DFT results

When a germanium substitutional on selenium in cubic ordered Mg0.25Zn0.75Se (P-43m) (an ordered alloy) is calculated with HSE06 (remark: this charge state isn't settled), the distance from the Ge atom to its nearest neighbour, Se (charge +4) is 2.52 Å, the displacement of the Ge atom from the lattice site (charge +4) is 2.51 Å, the distance from the Ge atom to its nearest neighbour, Zn (charge +1) is 2.41 Å, the displacement of the Ge atom from the lattice site (charge +1) is 0.73 Å, the distance from the Ge atom to its nearest neighbour, Zn (charge 0) is 2.42 Å and the displacement of the Ge atom from the lattice site (charge 0) is 0.14 Å.